Simulation summary

formula; symmetry; method; remark; K/G; longitudinal sound velocity vL [km s⁻¹]; transverse speed of sound [km s⁻¹]; mean acoustic wave velocity [km s⁻¹]; Debye temperature [K]; glass limit of κ_lat [W/m·K]
Co3RuAl4; P4/mmm; DFT (r2SCAN); metallic, and in good metals electrons carry most of the heat; 1.40; 7.27; 4.40; 4.86; 634; 1.7